Calculated properties

Compound, System, Theory, Remark, Bond length Mo-O [Å], Shortest bond length Mo-Mo [Å], Longest bond length Mo-Mo [Å], Bond length Mo-N (to the adsorbate) [Å]
(110) surface of molybdenum with a 2×1 superstructure of oxygen in threefold hollows at half-monolayer coverage, "surface Mo atom (bonded to O and 10 Mo, and to N of the adsorbate; 1.1 Å below the adsorbate-free surface's top heavy atom) beside the adsorbed product of the step NH3 → NH2* + H* (NH3 dissociates at a bond to H), coverage 0.89 × 10¹⁴ cm⁻²", r2SCAN+rVV10, the product may have lower forms, 2.09, 2.60, 3.23, 2.16